{"formula": "Chevrel-phase UMo6S8", "xc": "PBEsol+D3(BJ)-ATM", "remark": "doubtful: it includes the strain energy of another functional's geometry", "formation energy from the elements [eV per atom]": -0.97}
{"formula": "tetragonal RhCo2Pt2Al5", "sg": "#123", "xc": "DFT-PBEsol", "formation energy from the elements [eV per atom]": -0.83}
{"formula": "tetragonal Tl2MgBr2Cl2", "sg": "#139", "xc": "r2SCAN+SOC", "formation energy from the elements [eV per atom]": -1.47}
{"formula": "rhombohedral RuCoNi2Si8", "sg": "#166", "xc": "BEEF-vdW", "remark": "doubtful: it includes the strain energy of another functional's geometry", "formation energy from the elements [eV per atom]": -0.31}
{"formula": "hexagonal MoCo7", "sg": "#187", "xc": "MACE-MPA-0 (machine-learned potential)", "formation energy from the elements [eV per atom]": 0.05}
{"formula": "Sr2NiPd", "sg": "P63/mmc", "xc": "DFT-HSE06", "formation energy from the elements [eV per atom]": -0.32}
{"formula": "La2Cr3Si", "sg": "P63/mmc", "xc": "DFT-HSE06", "remark": "doubtful: it includes the strain energy of another functional's geometry", "formation energy from the elements [eV per atom]": 0.78}
{"formula": "orthorhombic Cd4MgS4Te", "sg": "#44", "xc": "WC", "formation energy from the elements [eV per atom]": -0.73}
{"formula": "double perovskite Ba2ScNbO6", "xc": "DFT-r2SCAN", "remark": "doubtful: it includes the strain energy of another functional's geometry", "formation energy from the elements [eV per atom]": -3.42}
{"formula": "monoclinic Sr3CuPtO6", "sg": "#15", "xc": "DFT-r2SCAN", "remark": "doubtful: it includes the strain energy of another functional's geometry", "formation energy from the elements [eV per atom]": -2.12}
{"formula": "triclinic Ag2ScAlSTe3", "sg": "#1", "xc": "DFT-r2SCAN", "formation energy from the elements [eV per atom]": -0.72}
{"formula": "tetragonal La2Ru3CoAl4", "sg": "#115", "xc": "DFT-r2SCAN", "formation energy from the elements [eV per atom]": -0.44}
{"formula": "tetragonal Y2SbO2", "sg": "#139", "xc": "DFT-HSE06", "remark": "doubtful: it includes the strain energy of another functional's geometry", "formation energy from the elements [eV per atom]": -2.91}
{"formula": "cubic Ba2UCoS6", "sg": "#225", "xc": "SevenNet-l3i5 (machine-learned potential)", "formation energy from the elements [eV per atom]": -1.40}
{"formula": "trigonal VNi4Si5", "sg": "#156", "xc": "DFT-HSE06", "formation energy from the elements [eV per atom]": -0.32}
{"formula": "tetragonal Sr5Ge3O8", "sg": "#107", "xc": "DFT (LDA)", "remark": "doubtful: it includes the strain energy of another functional's geometry", "formation energy from the elements [eV per atom]": -2.34}
{"formula": "cubic NbMnNiAl", "sg": "#216", "xc": "DFT-PBEsol", "formation energy from the elements [eV per atom]": -0.29}
{"formula": "monoclinic CsH3Cu2S2O10", "sg": "#12", "xc": "DFT-PBEsol", "formation energy from the elements [eV per atom]": -1.27}
{"formula": "MgZr3Ir2NiIn2", "sg": "Amm2", "xc": "SOGGA", "formation energy from the elements [eV per atom]": -0.57}
{"formula": "orthorhombic Mn4Fe3Ni", "sg": "#69", "xc": "RPA@PBEsol", "remark": "doubtful: it includes the strain energy of another functional's geometry", "formation energy from the elements [eV per atom]": 0.09}
{"formula": "rhombohedral CoNi", "sg": "#166", "xc": "PET-OMat-S (machine-learned potential)", "formation energy from the elements [eV per atom]": 0.01}
{"formula": "monoclinic Zn2Pb4I11Br", "sg": "#6", "xc": "r2SCAN+rVV10", "formation energy from the elements [eV per atom]": -0.94}
{"formula": "tetragonal Cd2GeS4", "sg": "#121", "xc": "MACE-MPA-0 (machine-learned potential)", "formation energy from the elements [eV per atom]": -0.51}
{"formula": "monoclinic Sr2NiPdTe4", "sg": "#12", "xc": "DFT-r2SCAN", "formation energy from the elements [eV per atom]": -0.96}
{"formula": "tetragonal AgPtAu6", "sg": "#139", "xc": "MACE-MPA-0 (machine-learned potential)", "formation energy from the elements [eV per atom]": 0.00}
{"formula": "KSrHgSb", "sg": "P-43m", "xc": "DFT-PBEsol", "formation energy from the elements [eV per atom]": -0.65}
{"formula": "tetragonal AuNiP", "sg": "#129", "xc": "MACE-MPA-0 (machine-learned potential)", "formation energy from the elements [eV per atom]": -0.14}
{"formula": "tetragonal Ta2Ge", "sg": "#139", "xc": "DFT-r2SCAN", "formation energy from the elements [eV per atom]": -0.18}
{"formula": "tetragonal Sc5NiAg4", "sg": "#123", "xc": "DFT-r2SCAN", "formation energy from the elements [eV per atom]": -0.31}
{"formula": "tetragonal ZrNbGe", "sg": "#139", "xc": "MACE-MPA-0 (machine-learned potential)", "formation energy from the elements [eV per atom]": -0.71}
{"formula": "trigonal Ru3Ag2Mn7", "sg": "#156", "xc": "DFT-PBEsol", "formation energy from the elements [eV per atom]": 0.22}
{"formula": "rhombohedral MnPdS2", "sg": "#166", "xc": "DFT-r2SCAN", "remark": "doubtful: it relaxed to a cell whose proportions differ from the given one's by over 8%", "formation energy from the elements [eV per atom]": -0.59}